DFT results

Formula; Symmetry; System; Functional; Remark; Result; experimental value
CeNiGe; P63/mmc; -; r²SCAN; -; "quadrupole coupling size (Ge) 9.84 MHz; highest NQR line (Ge) 1.64 MHz"; -
Ag5Al2; Immm; -; r²SCAN; -; "colour CIELAB (L*) 90; colour CIELAB (a*) 0.00; colour CIELAB (b*) 1; colour CIELAB (C*) 1"; -
C6Br2F4; P21/c, monoclinic; -; r2SCAN+rVV10; -; "mean Bader charge (C) 0.44 e; mean Bader charge (Br) 0.05 e; mean Bader charge (F) -0.68 e"; -
Nb5W4Al; P4/mmm, tetragonal; -; r²SCAN; -; states at the Fermi level 0.43 per eV per atom; -
Tl2UPuSe4; P2/m, monoclinic; -; r2SCAN+rVV10; -; mean electron mass 4.90 electron masses; -
Ag5Zn4Sn; P4/mmm; -; r²SCAN; -; "permittivity at 633 nm (ε1) -19; permittivity at 633 nm (ε2) 11"; -
Nb2Co3Ir3; Pmmm, orthorhombic; recoil-free γ-ray resonance absorption by iridium-193; r²SCAN; -; mean isomer shift against Ir metal 1.12 mm/s; -
CsVOF3; Pbam; -; r2SCAN+U; -; "electrons per atom (filled shells, Cs 5p) 6.0; band centre from the valence band top (filled shells, Cs 5p) -7.01 eV; electrons per atom (filled shells, V 3d) 2.9; band centre from the valence band top (filled shells, V 3d) -3.23 eV; electrons per atom (filled shells, O 2p) 4.6; band centre from the valence band top (filled shells, O 2p) -3.06 eV"; -
Ta2Nb6Mo; P-1, triclinic; -; r²SCAN; -; "mean Bader basin volume (Ta) 18.8 Å³; mean Bader basin volume (Nb) 17.1 Å³; mean Bader basin volume (Mo) 19.1 Å³"; -
Ni4O(PO4)2; P21/c, monoclinic; -; r2SCAN+U; -; volume 10.4 Å³ per atom; -
CsNaMnCl6; P312, trigonal; -; HSE06; -; calculated least direct gap 2.47 eV; -
Pd3Ga2; I4/mmm; -; r²SCAN; metallic, and in good metals electrons carry most of the heat; "bulk over shear modulus 4.62; longitudinal sound speed 4.46 km/s; transverse sound speed 1.83 km/s; mean sound speed 2.07 km/s; Debye temperature 252 K; minimum lattice thermal conductivity 0.76 W/(m K)"; -
PtCrO4; I41md, tetragonal; -; r²SCAN; -; "unscreened plasma energy of free electrons 2.16 eV; lowest plasmon 10.22 eV; sunlight absorbed by an opaque piece 74 %; daylight through a 10 nm film 63 %; width of hyperbolic range 0.00 eV; mean interband ε2 from 800 to 2500 nm 3.6"; -
YZnInSe3; Pnma, orthorhombic; -; r2SCAN+rVV10; -; "field gradient Vzz (In) -0.79 ×10²¹ V/m²; field gradient's asymmetry (In) 1; quadrupole coupling size (In) 14.7 MHz; highest NQR line (In) 2.24 MHz"; -
Hf2TaNbGe2; Immm, orthorhombic; -; r²SCAN; -; "quadrupole coupling size (Ta) 845 MHz; highest NQR line (Ta) 177 MHz; field gradient Vzz (Nb) -4.09 ×10²¹ V/m²; field gradient's asymmetry (Nb) 0.49; quadrupole coupling size (Nb) 31.6 MHz; highest NQR line (Nb) 5.16 MHz"; -
Ca10(PO4)6S; P-3, trigonal; -; r2SCAN shifted to the HSE06 gap; -; "refractive index at 589 nm (across c) 1.73; refractive index at 589 nm (along c) 1.74"; -
Ba6Ag5Ge; Immm, orthorhombic; -; r²SCAN; -; "electrons per atom (filled shells, Ba 5p) 6.0; band centre from the Fermi level (filled shells, Ba 5p) -14.30 eV; electrons per atom (filled shells, Ag 4d) 9.9; band centre from the Fermi level (filled shells, Ag 4d) -4.87 eV; electrons per atom (filled shells, Ge 4s) 1.8; band centre from the Fermi level (filled shells, Ge 4s) -7.45 eV"; -
Fe5Rh; Cmmm, orthorhombic; -; r²SCAN; -; states at the Fermi level 0.48 per eV per atom; -
α-PbO2-type CaCl2; -; -; HSE06; -; "calculated least direct gap 7.17 eV; calculated band gap with spin-orbit coupling 7.16 eV"; CaCl2 (Pnnm): band gap = 10.5 eV (single crystal, XPS and quantum yield)
(SF3)(BF4); Pnma, orthorhombic; -; r2SCAN+rVV10; -; "energy above hull 0.0 meV/atom; cohesive energy 4.12 eV/atom; density 2.63 g/cm³"; -
Ra2MnWO6; Fm-3m, cubic; -; r2SCAN+U; -; mean electron mass 1.50 electron masses; -
InSb3S6; P21/m, monoclinic; -; r2SCAN+rVV10; -; "mean Bader charge (In) 1.35 e; mean Bader charge (Sb) 1.27 e; mean Bader charge (S) -0.86 e"; -
Sc2S3; Pnma, orthorhombic; -; r²SCAN; -; mean electron mass 1.20 electron masses; -
Cu2IrO6; Pnnm, orthorhombic; -; r²SCAN; -; "mean Bader basin volume (Cu) 7.9 Å³; mean Bader basin volume (Ir) 10.6 Å³; mean Bader basin volume (O) 11.2 Å³"; -